Relaxed structures from a DFT study of the gas-phase oxidative addition Rh(CH2CHCH2)(CO) + HBr → RhH(CH2CHCH2)Br(CO)

They can include metastable forms and fragments. Learned potentials proposed many of the starting structures.

A free molecule (1 Br, 4 C, 6 H, 1 O and 1 Rh atoms, singlet), relaxed in ωB97X-D3(BJ):
13
pbc="F F F"
Rh -0.075 -0.31 -0.718
Br -1.033 -2.316 -1.739
C -0.924 -0.711 1.236
H -0.885 -1.718 1.656
H -1.931 -0.309 1.057
C 0.169 0.161 1.375
H 1.093 -0.215 1.827
C 0.218 1.352 0.599
H 1.139 1.94 0.59
H -0.702 1.932 0.449
C 0.603 0.347 -2.379
O 1.026 0.719 -3.364
H 1.301 -0.871 -0.589

The reactants' complex (1 Br, 4 C, 6 H, 1 O and 1 Rh atoms, singlet), relaxed in ωB97X-D3(BJ):
13
pbc="F F F"
Rh 0.161 -0.278 -0.51
C -1.267 0.895 0.489
H -2.041 0.18 0.795
H -1.649 1.816 0.037
C -0.04 0.953 1.209
H 0.555 1.872 1.199
C 0.545 -0.258 1.634
H -0.098 -1.083 1.968
H 1.554 -0.244 2.056
C -0.497 0.087 -2.221
O -0.918 0.365 -3.252
Br 1.914 -2.004 -1.008
H 1.781 -2.3 -2.397
